Computed values

LDA predicts that a tetragonal NbTiO4(1 0 0) slab (space group No. 119) (slab thickness = 7.8 Å) (remark: doubtful: it includes the strain energy of another functional's geometry) has a surface energy per unit area of 0.90 J/m2. PBE gives an orthorhombic NbTaLi2O6(0 1 0) slab (space group No. 38) (slab thickness = 6.6 Å) a surface energy per unit area of 0.11 J/m2.